DFT results

tetragonal SrCo2H6 (P4/mmm, #123) by DFT-r2SCAN -> volume 9.1 Å³ per atom
Hg3Te2I2 (Imma) by r2SCAN+D3 -> theoretical band gap 1.57 eV [measured: Hg3Te2I2 (monoclinic, C2/c): band gap 2.1 eV]